hexagonal Ti5Si3 (P63/mcm), K impurity, rich limits from the elemental reference phases or the onset of spontaneous vacancy formation, neglecting secondary compound phases by r2SCAN meta-GGA (remark: this method missed its lab check) -> equilibrium activation energy Q for diffusion via Ti vacancies in the Ti-rich limit, measured from its lowest-energy site 5.31 eV, equilibrium activation energy for diffusion by the Ti vacancy mechanism, relative to its most stable site (Si-rich limit) 4.00 eV
cubic TiC (Fm-3m), Cd impurity, rich limits from the elemental reference phases or the onset of spontaneous vacancy formation, neglecting secondary compound phases by RPBE on r2SCAN geometries (remark: the same calculation in r2SCAN missed its lab check; this route is in doubt) -> equilibrium activation energy Q for diffusion via Ti vacancies in the Ti-rich limit, measured from its lowest-energy site 7.45 eV, equilibrium activation energy for diffusion by the Ti vacancy mechanism, relative to its most stable site (C-rich limit) 5.95 eV
cubic TiN (Fm-3m), Sb impurity, rich limits from the elemental reference phases or the onset of spontaneous vacancy formation, neglecting secondary compound phases by RPBE on r2SCAN geometries (remark: the same calculation in r2SCAN missed its lab check) -> equilibrium activation energy Q for diffusion via Ti vacancies in the Ti-rich limit, measured from its lowest-energy site 4.81 eV, equilibrium activation energy for diffusion by the N vacancy mechanism, relative to its most stable site (Ti-rich limit) 3.61 eV, equilibrium activation energy for diffusion by the Ti vacancy mechanism, relative to its most stable site (N-rich limit) 3.04 eV, equilibrium activation energy Q for diffusion via N vacancies in the N-rich limit, measured from its lowest-energy site 8.90 eV
orthorhombic TiSi (Pnma), Ru impurity, rich limits from the elemental reference phases or the onset of spontaneous vacancy formation, neglecting secondary compound phases by PBEsol on r2SCAN geometries (remark: the same calculation in r2SCAN missed its lab check) -> equilibrium activation energy Q for diffusion via Ti vacancies in the Ti-rich limit, measured from its lowest-energy site 7.67 eV, equilibrium activation energy for diffusion by the Ti vacancy mechanism, relative to its most stable site (Si-rich limit) 4.56 eV